[one-shot HSE06 on r²SCAN+rVV10 orbitals and geometries] a free-standing (111) film of 4 cation layers cut from rhombohedral (R3) HfO2, indexed on a 5.1 × 5.1 × 5.1 Å cell, bare, faces named by its polarization as cut (remark: not checked against measurements): energy of the parent bulk crystal relative to the bulk monoclinic (P21/c) phase = 211.0 meV per cation